First-principles data

amorphous 2:3:1 indium-gallium-zinc oxide, O atom (bonded to 2 Ga and 1 Zn; 3.08 Å from the defect) at an O vacancy holding one H (charge -1; as H on metal; the missing O was bonded to 1 In, 2 Ga and 1 Zn; nearest metals Ga at 1.6 Å, Ga at 1.8 Å, Zn at 2.5 Å, In at 2.8 Å and Ga at 3.3 Å) / r²SCAN (remark: such values missed their lab check; a learned potential made the glass; metals trap two of the electrons, and in HSE06 such forms are almost never as stable as charge +1) / ¹⁷O quadrupolar coupling constant C_Q 5.01 MHz / quadrupole asymmetry parameter η 0.56
β-trisilicon tetranitride (P63/m), complex formed by a vacancy on the N sublattice and an O-on-N substitution, on N bonded to 3 Si at 1.73 Å on average and N bonded to 3 Si at 1.74 Å on average, magnetization 0 μB per cell at charge +2 and 1 μB per cell at charge +1, not the lowest-energy form at charge +1 / r²SCAN (remark: one charge is never the lowest (negative U); the pair isn't bound at some charges; from an extrapolated curve; such barriers missed their lab check, and real ones can be far lower) / Eb,n (classical, CC diagram, q = +2 before capture) 1.06 eV
trinickel aluminide (Pm-3m), one He atom captured by the Ni monovacancy, He coordinated by 4 Al and 8 Ni / RPBE on rescaled r2SCAN geometries (remark: not checked against measurements; run without spin, though r2SCAN would give the crystal moments) / binding energy Eb between the vacancy and the He interstitial (zero-point vibrations omitted, positive if binding is favourable) 2.31 eV / Eb(He–vacancy) for interstitial He (positive = bound, incl. r²SCAN ZPE) 2.29 eV
hafnium dioxide (Pca21), complex formed by a Zr-on-Hf substitution and a F-on-O substitution, charge 0, spin 1/2, on the O site with 3 Hf at a mean 2.10 Å, about C1 symmetry, nucleus: Hf with 7 O at 2.06 to 2.25 Å, 3.22 Å from the atom with the most spin / PBEsol on HSE06 geometries (remark: the electron may be partly the host's own) / spin-up minus spin-down electron count in the atom's Voronoi cell 0.114 electrons
pristine CoSi2(111) slab with Si-Co-Si trilayer termination after Br adsorption at 12.8 per nm², 1.10 nm² surface cell / r2SCAN+rVV10 (remark: a rebuilt layer, which a real surface needn't reach) / mean Bader charge before the modification, lifted surface Si bonded to 3 Br of the added atoms 0.41 e / ⟨q_Bader⟩ after modification, lifted surface Si bonded to 3 added Br 1.92 e
clean (111) surface of aluminum, surface Al atom (bonded to 7 Al, and to Cl and Ta of the adsorbate; 0.3 Å above the adsorbate-free surface's top heavy atom) beside the adsorbed product of the step TaCl5 → TaCl4* + Cl*, coverage = 0.91/nm2 / r2SCAN on r2SCAN+rVV10 geometries (remark: the product may have lower forms) / Bader effective charge of aluminum in the ground state 0.69 e / net Bader charge of the core-ionized aluminum atom, core-hole charge included -0.57 e
wurtzite GaN (P63mc), Li on Ga's site next to a vacancy of N, charge +1, atom: Ga with 3 N at 1.86 to 1.88 Å, 2.3 Å from the defect / PBEsol ΔSCF on r2SCAN geometries (remark: such values missed their lab check, which had only other elements) / Ga 2p core-level binding energy shift from the defect-free crystal 1.28 eV
adsorbed Sb5 cluster on an α-cristobalite SiO2(101) slab with areal densities of 2.4 nm⁻² for OSi(CH3)3 and 2.4 nm⁻² for OH, lowest-energy structure found, unreacted with the surface / r2SCAN+rVV10 (remark: this method missed its lab check; an atom lies within the surface; may include a change of the surface itself; includes the cost of raising sunken adatoms to the surface) / reaction energy for cluster(N) → cluster(N−1) + isolated adatom, all adsorbed 1.50 eV
CHCCHCH(O)CCHC(a) → CHCCH(O)CHCCH(a) + C(a) on the rhodium (100) surface / rev-vdW-DF2 (remark: this method missed its lab check) / energy barrier for the surface reaction from the adsorbed initial state 0.94 eV
disilicon dinitride oxide (Cmc21), complex formed by a P-on-Si substitution and a B-on-Si substitution, charge +1, spin 1/2, about C1 symmetry, nucleus: Si with 1 O at 1.61 Å and 3 N at 1.70 to 1.82 Å, 1.82 Å from the atom with the most spin / HSE (remark: not fully relaxed) / spin-up minus spin-down electron count in the atom's Voronoi cell -0.004 electrons / s-orbital spin population in the atom's PAW sphere -0.003 electrons / PAW-sphere p spin population of the atom -0.008 electrons / Nd↑ − Nd↓ in the atom's PAW sphere 0.001 electrons
ordered Hf0.5Zr0.5O2 (Pc), interstitial O, spin state with total moment 0 μB for defect charge +2 and 1 μB for defect charge +1, metastable form of the defect at charge +2 / r²SCAN (remark: one charge is never the lowest (negative U); one charge would lose its carrier to a band; such values missed their lab check) / Franck–Condon relaxation energy in charge state +1 after a vertical transition from charge state +2 3.56 eV
amorphous 3:1:1 indium-gallium-zinc oxide, In atom (bonded to 6 O; to 5 O without the defect; 2.55 Å from the defect) at interstitial H (charge +1; as a hydroxyl; nearest metals In at 2.3 Å, In at 2.6 Å, In at 2.7 Å, In at 2.9 Å and In at 3.3 Å) / LAK on r2SCAN geometries (remark: such values missed their lab check, which had only other elements; a learned potential made the glass; includes a lasting rearrangement of the glass) / ¹¹⁵In C_Q 188 MHz
reaction RuCp2* → Ru(cyclo[CCHCHCHCH])(Cp)* + H* on Ru(10-15) precovered with 8.9 CO per nm², surface cell area 1.69 nm² / optB88-vdW//rev-vdW-DF2 (remark: the same calculation in rev-vdW-DF2 missed its lab check on clean surfaces' barriers; an adsorbate's ring lies on the surface, and has nearly left its metal) / energy barrier for the surface reaction from the adsorbed initial state 1.10 eV
the reaction Si3H8* + Cl* → SiH3SiH2SiH2* + HCl* on Si-terminated HfSi(210) (axes b < c < a) / RPBE//rev-vdW-DF2 (remark: an adsorbate has partly split; a reactant or product has no intact minimum) / barrier height from the separately adsorbed reactants 1.86 eV
the reaction SiH2I2* → SiHI2* + H* on Si-terminated TaSi2(10-12) precovered with 3.9 N(CH3)2 per nm², 1.53 nm² cell / harmonic transition-state theory on r2SCAN+rVV10//rev-vdW-DF2 (remark: the same calculation in rev-vdW-DF2 missed its lab check on clean surfaces' barriers; the surface itself rearranges; the layer rearranges into a higher form than its reference, and a lower one may exist; the barrier may be far too high, as the top wasn't joined to the reactant; no saddle, as the path falls straight to the products) / common logarithm of the rate constant of the back reaction in s⁻¹ per site, at 300 °C and unit coverages 7.4
surface-hydroxylated (0001) α-Al2O3 (areal density of bridging OH = 15.3 nm⁻²), C atom (in a molecule with no bond to the surface; bonded to H, C and N; one of 2 alike) of intact adsorbed 1,3-dimethylimidazol-2-ylidene, coverage = 0.73/nm2 / PBEsol ΔSCF on r2SCAN+rVV10 geometries (remark: not checked against measurements) / core-level C 1s binding-energy shift (relative to C bonded to H, C and N in gaseous IMe) -0.27 eV
amorphous InGaZnO4 (cooled at 3 K/ps), O atom (neighbours Ga at 1.82 Å (which has 4 O), Zn at 1.92 Å (4 O), In at 2.10 Å (4 O); 2.59 Å from the defect) at an O vacancy with one H 2.1 Å away (charge -1; as H on metal; the missing O was bonded to 2 In, 1 Ga and 1 Zn; the metals nearest to the vacant site are In at 1.3 Å, In at 2.1 Å, Ga at 2.3 Å, Zn at 2.7 Å and Ga at 3.4 Å) / r2SCAN ΔSCF (remark: not checked against measurements; a learned potential made the glass; metals trap two of the electrons, and in HSE06 such forms are almost never as stable as charge +1; without the cell's charged background, about 0.2 eV higher per unit of positive charge) / O 1s BE shift vs. mean O BE of the defect-free film -0.33 eV
titanium-doped 4H-SiC (P6_3mc) with [Ti_C] = 7.6×10²⁰ cm⁻³ (1.56% of that sublattice), dopants: neutral and periodic, site: quasi-cubic, neighbors: 4 Si, lattice: undoped r2SCAN, site symmetry: m, SOC: off / HSE06 on r2SCAN geometries (remark: not checked against measurements) / theoretical mean energy of the lowest Ti d level in the gap (above the valence band edge) 1.11 eV / theoretical bottom of the lowest Ti d level in the gap (above the valence band edge) 1.02 eV / theoretical top of the lowest Ti d level in the gap (above the valence band edge) 1.26 eV / filling of the lowest Ti d level in the gap 100 % / share on Ti of the lowest Ti d level in the gap 45 %
bilayer of α-In2Se3-type Al2Te3 (fourfold side down) in AbBcA BaAcB stacking, stacking written from the bottom layer up, anion sites capitalized / HSE06 on r2SCAN+rVV10 geometries (remark: not checked against measurements; rough, as the gap is nearly or fully closed) / theoretical band gap 0.1 eV
clean (111) surface of platinum, C atom (bonded to O and Mo; one of 3 alike) of intact adsorbed Mo(CO)6, coverage = 0.94/nm2 / PBEsol ΔSCF on r2SCAN+rVV10 geometries (remark: not checked against measurements; at best metastable, as a reacted form is lower) / C 1s core-level shift (work function of the adsorbate-free surface added) with respect to C bound to O and Mo in gaseous molybdenum hexacarbonyl -1.75 eV
amorphous In-Ga-Zn oxide (In:Ga:Zn = 1:4:1), Ga atom (bonded to 6 O; 3.82 Å from the defect) at an O vacancy holding two H (charge +2; as one H on metal and a hydroxyl; the missing O was bonded to 1 In, 1 Ga and 1 Zn; nearest metals Ga at 2.0 Å, In at 2.2 Å, Zn at 2.2 Å, Ga at 3.2 Å and Ga at 3.8 Å) / r²SCAN (remark: not checked against measurements; a learned potential made the glass; without the cell's charged background, about 0.2 eV higher per unit of positive charge; with the core hole its sign may differ) / initial-state contribution to the Ga 1s binding energy shift from the average over Ga atoms in the defect-free film 0.43 eV / initial-state gallium 1s core-electron binding energy minus that of the same atom without the defect 0.11 eV
borophosphosilicate glass with a 3:2:14 molar ratio of boron to phosphorus to silicon (model composition Si28B6P4O75), reaction Si-O + HCl → Si-Cl + H-O of one molecule with one Si-O bond, one typical bond, r = 1.61 Å, θ(Si–O–Si) = 150°, nearest neighbors of attacked Si: 4 O, of leaving O: 2 Si / rev-vdW-DF2 on r2SCAN+rVV10 geometries (remark: the same calculation in r2SCAN+rVV10 missed its lab check on reaction energies; the glass is a bond-switching model) / ΔEr with respect to the isolated gas molecule and the empty glass host (exothermic if < 0) 0.98 eV
a-GaZnO (Ga:Zn = 1:5), O atom (bonded to 4 Zn; to 5 Zn without the defect; 3.02 Å from the defect) at an O vacancy with one H 2.6 Å away (charge -1; as H on metal; the missing O was bonded to 1 Ga and 2 Zn; the metals nearest to the vacant site are Zn at 1.4 Å, Zn at 1.5 Å, Zn at 1.8 Å, Ga at 2.5 Å and Zn at 2.9 Å) / r²SCAN (remark: not checked against measurements; a learned potential made the glass; it may ionize in a larger cell; metals trap two of the electrons, and in HSE06 such forms are almost never as stable as charge +1; without the cell's charged background, about 0.2 eV higher per unit of positive charge; with the core hole its sign may differ) / initial-state contribution to the O 1s binding energy shift from the average over O atoms in the defect-free film -0.53 eV / initial-state oxygen 1s core-electron binding energy minus that of the same atom without the defect -0.04 eV
Ga_1 on Ir(111) / r2SCAN+rVV10 (remark: this method missed its lab check on barriers) / lowest hopping diffusion barrier 0.151 eV
slab model of the tetragonal ZrO2 (110) surface (P42/nmc, free-standing, 6 cation layers), Miller indices based on a 3.6 × 3.6 × 5.2 Å unit cell, replacement of 3 O with 2 N, 1 such per 26 Å² cell on each surface / one-shot HSE06 on r2SCAN+rVV10 orbitals and geometries (remark: this method missed its lab check; it may have no barrier to the lower form; only metastable; the k-mesh can miss a band edge) / IE from the bulk valence band edge (two-face mean) 9.00 eV
Ge(100)-p(2×2) + 9.4 Cl/nm², adsorbed on the bare buckled-dimer surface, 1.28 nm² surface cell / r2SCAN+rVV10 (remark: a rebuilt layer, which a real surface needn't reach) / mean net atomic charge (Bader) of added Cl with 1 Ge neighbors -0.52 e / mean bonded Cl-Ge interatomic distance, added Cl attached to 1 Ge 2.153 Å
reaction Ni(tmeda)Cl2* → Ni(CH3N(CH2)CH2CH2N(CH3)CH3)Cl2* + H* on Ni/Si-terminated NiSi(111) precovered with 5.2 Cl per nm², 1.54 nm² cell, tmeda: tetramethylethylenediamine / harmonic transition-state theory on RPBE//rev-vdW-DF2 (remark: the layer rearranges into a higher form than its reference, and a lower one may exist; the search may have missed a lower arrangement of the layer; may be too fast, as any rise to the separated fragments isn't counted; may be bound too weakly, as this method favours another spin) / log10 γ (reaction probability per gas-phase collision with the surface, no blocking by the layer, 300 °C) -33.4
4H-SiC (P63mc), Mg on Si's site next to P on Si's site, 4H polytype, charge +1, C1 symmetry / PBEsol at r2SCAN's lattice / d_min(P–C) at the defect 1.743 Å
NH2* on Mo(321) at an acac precoverage of 1.8 nm⁻², 1.67 nm² cell, acac: acetylacetonate / r2SCAN+rVV10//rev-vdW-DF2 (remark: the same calculation in rev-vdW-DF2 missed its lab check on clean surfaces; the layer has a lower arrangement that the search missed) / formation energy (reference species: NH3(g), H2(g)) -1.81 eV
amorphous 3:2:1 indium-gallium-zinc oxide, In atom (bonded to 5 O; to 6 O without the defect; 3.41 Å from the defect) at interstitial H (charge -1; as a hydroxyl; nearest metals Ga at 2.4 Å, In at 2.7 Å, Ga at 2.8 Å, Ga at 3.0 Å and Ga at 3.0 Å) / LAK on r2SCAN geometries (remark: such values missed their lab check, which had only other elements; a learned potential made the glass; metals trap two of the electrons, and in HSE06 such forms are almost never as stable as charge +1; the sign means little, as η is near 1) / ¹¹⁵In C_Q -233 MHz
antiparallel-stacked InTe bilayer (GaSe structure) in AbbA/CbbC stacking, stacking written from the bottom layer up, anion sites capitalized / rev-vdW-DF2 (remark: not checked against measurements) / VBM energy with the top-side vacuum level set to zero -5.208 eV / CBM energy referenced to the top-surface vacuum level -4.345 eV
aqueous oxidation of the Si-Si bond of SiH(SiH3)2-SiH3 (a silicon cluster model) by H2O2 with H3O⁺, 3 extra explicit H2O, preassociated etchant at 1 mol/L, concerted oxidation / PBE0-D3(BJ)/SMD//B3LYP-D4 (remark: this method missed its lab check) / log10 k (Eyring, per bond, k in s⁻¹, 25 °C, 1 M preassociated etchant) -9.5